the reaction Ru(tmm)* → Ru(CH2C(CH)CH2)* + H* on Al/Ru-terminated RuAl(110), tmm: trimethylenemethane
functional: rev-vdW-DF2
remark: this method puts whole depositions too far uphill
ΔrE for separately adsorbed species: -0.18 eV

amorphous indium zinc oxide with an atomic In:Zn ratio of 1:3, Zn atom (bonded to 4 O; 2.95 Å from the defect) at an O vacancy holding two H (charge 0; as two H on metals; the missing O was bonded to 3 In and 1 Zn; nearest metals In at 1.7 Å, Zn at 2.3 Å, In at 2.4 Å, In at 2.7 Å and In at 3.6 Å)
functional: LAK on r²SCAN geometries
remark: such values missed their lab check; a learned potential made the glass; the sign means little, as η is near 1
zinc-67 quadrupolar coupling C_Q: 21.6 MHz

reaction Ru(CH3)Cp(CO)2* → Ru(CH2)Cp(CO)2* + H* on Ru(0001) precovered with 7.5 CO per nm², 1.59 nm² cell
functional: harmonic transition-state theory on RPBE//rev-vdW-DF2
remark: may be too fast, as any rise to the separated fragments isn't counted; the reactant is unbound in this method, so this means little
log10 k_fwd (s⁻¹) at 200 °C: 8.7
log10 k_fwd (s⁻¹) at 300 °C: 9.4
log10 k_fwd (s⁻¹) at 400 °C: 9.8

subsurface interstitial N under the Mo(100) surface, 1.3 N atoms/nm², most stable site up to 2.15 Å deep
functional: r²SCAN+rVV10 on rescaled rev-vdW-DF2 geometries
remark: the same calculation in rev-vdW-DF2 missed its lab check on pure metals; run without spin, though it may be magnetic; reference state: run without spin, though it may be magnetic
relative energy (on-surface nitrogen taken as zero): 2.11 eV